First-principles data

low-density a-InGaZnO₄ model with ρ = 5.53 g·cm⁻³, O atom (of a hydroxyl; neighbours Zn at 1.96 Å (which has 4 O), Zn at 2.10 Å (4 O), Zn at 2.20 Å (5 O); H at 0.966 Å; 0.97 Å from the defect) at interstitial H (charge -1; as a hydroxyl; nearest metals Zn at 2.5 Å, Zn at 2.5 Å, Zn at 2.7 Å, Zn at 3.2 Å and Zn at 3.6 Å)
functional: HSE06 on r2SCAN geometries
remark: such values missed their lab check; a learned potential made the glass; it may ionize in a larger cell; metals trap two of the electrons, and in HSE06 such forms are almost never as stable as charge +1; includes a lasting rearrangement of the glass
C_Q(¹⁷O): -6.82 MHz
η_Q: 0.09